{"compound": "polar orthorhombic (Pca21) Hf0.5Zr0.5O2 with Gd on 3.12% of the cation sites and F on 1.56% of the anion sites", "system": "stress-free, one quasi-random Zr16Hf15GdO63F cell", "method": "HSE06 on r²SCAN+rVV10 geometries", "remark": "not checked against measurements; 4f levels left out", "calculated energy gap (counting any defect levels) [eV]": 5.70}
{"compound": "the gas-phase dissociation SiH3(NEtMe) → SiH2(NEtMe) + H", "method": "CCSD(T)//ωB97X-D3(BJ)", "remark": "not checked against measurements", "bond dissociation energy D_0 [eV]": 3.79}
{"compound": "gas-phase dissociation ZnCl(hfac)⁺ → ZnCl + hfac⁺ (rearranged)", "system": "hfac: hexafluoroacetylacetonato", "method": "ωB97M-V//ωB97X-D3(BJ)", "remark": "not checked against measurements", "energy of dissociation at 0 K [eV]": 4.23}
{"compound": "wurtzite aluminum nitride", "system": "point defect Ge(N), charge 0, spin 1/2, about C1 symmetry, nucleus: Al with 3 N at 1.88 to 1.89 Å and 1 Ge at 2.26 Å, 2.26 Å from the atom with the most spin", "method": "r²SCAN on HSE06 geometries", "aluminum-27 nuclear quadrupole coupling eQV_zz/h [MHz]": 3.07, "Voronoi atomic spin population ρ [electrons]": 0.004}